Crystal; System; Functional; Remark; Formation energy (charge +1) [eV]; Formation energy (charge -1) [eV]
N_O defect in a-In-Ga-Zn-O with a cation ratio of In:Ga:Zn = 4:1:1; O site originally coordinated by three In at 2.07, 2.10 and 2.23 Å, Fermi level at the CBM, relative to ½N2 and ½O2; HSE; "a learned potential made the glass; not checked against measurements, and a related check on crystals missed; one site in one model"; 4.50; 4.39